First-principles data

| compound | space group | theory | magnetic moment [μ_B/atom] |
|---|---|---|---|
| bixbyite In2O3 | Ia-3 | r2SCAN meta-GGA | 0.00 |